Calculated properties

With r2SCAN, we obtain for Pd12CuZn3 (space group P4/mmm) an unscreened plasma frequency of 5.40 eV, a square root of the mean-square Fermi velocity of 3.92 ×10⁵ m/s, an interconnect figure of merit ρλ of 8.12 ×10⁻¹⁶ Ω m², a lowest plasma frequency ωp of 5.24 eV, a max. plasma freq. of 5.48 eV and a ρ0λ along the best axis of 7.97 ×10⁻¹⁶ Ω m².
With r2SCAN, we obtain for Sc4PdAl3 (space group P4/mmm) a bulk modulus of 90 GPa.